First-principles data

| Compound | Space group | Theory | Remark | Result |
|---|---|---|---|---|
| LuNbO4 | F-43m | HSE | doubtful | hole effective mass mh* harmonically averaged over directions 1.963 m_e |
| Na2HgSiS4 | I-42m, tetragonal | DFT-LDA | - | hole effective mass mh* harmonically averaged over directions 1.223 m_e |
| BaCaAg4S4 | C2/m, monoclinic | r²SCAN | - | hole effective mass mh* harmonically averaged over directions 0.522 m_e; Γ-point frequency of the computational cell's topmost phonon branch 274.7 cm-1; energy of mixing ΔE_mix (reference states: CaAg2S2 and BaAg2S2, both in space group P-3m1) 23.04 meV/atom |
| Ag2BiGaS4 | I-4, tetragonal | GGA-PBEsol | - | hole effective mass mh* harmonically averaged over directions 0.706 m_e |
| CsScTe2 | P6_3/mmc, hexagonal | r²SCAN | - | hole effective mass mh* harmonically averaged over directions 0.383 m_e |
| Na2InSbI6 | R3, rhombohedral | r²SCAN | - | hole effective mass mh* harmonically averaged over directions 0.310 m_e |
| HgAsOSe | C2, monoclinic | TM | - | hole effective mass mh* harmonically averaged over directions 0.862 m_e |
| Cd2GeSiAs4 | I-4, tetragonal | TASK | - | hole effective mass mh* harmonically averaged over directions 0.164 m_e |